HISS run on Rb2K2BeAs2, (11-20) thin film, ≈8-Å-thick layer with the outermost Be substituted by Fe, indices in the ordered crystal's lattice basis finished: net magnetization = 0.4 μB/atom